formula; space group; system; functional; result
CuCdAl2Si3BN8; Pc; -; hybrid DFT (HSE06); volume 9.8 Å³ per atom
Li8Zn4Al2VSbS16; P2; -; r2SCAN+rVV10; net magnetic moment 0.00 μB per atom
Ta4Co3Au2; I4/mmm; (109) surface; DFT (r2SCAN); surface energy 2.21 J/m²
Cd3SnSF6; R3m; -; DFT (r2SCAN); bulk modulus 93 GPa
(101)-oriented ZrAl2Ge surface; I4/mmm; -; DFT (r2SCAN); surface energy 1.28 J/m²
Hf5Pt2Cu3In3Sn2; P63mc; -; hybrid DFT (HSE06); computed band gap 0.00 eV
(100)-oriented TaNb2Ni9 surface; I4/mmm; spin polarization neglected; DFT (r2SCAN); work function 4.55 eV
W3Mo2N6; P63/mcm; -; DFT (r2SCAN); bulk modulus 318 GPa